| formula | case | functional | remark | intrinsic coercive field from the path's steepest slope (forward) [MV/cm] | intrinsic coercive field from the path's steepest slope (backward) [MV/cm] |
|---|---|---|---|---|---|
| polar orthorhombic (Pca21) HfO2 with Y on 12.5% of the cation sites and Nb on 12.5% of the cation sites | stress-free, one quasi-random Hf24Y4Nb4O64 cell, uniform polarization reversal with oxygen crossing the cation planes, through Pbcm | DFT (LDA) | the same calculation in r2SCAN+rVV10 missed its lab check; real films switch at far lower fields | 17.7 | 18.3 |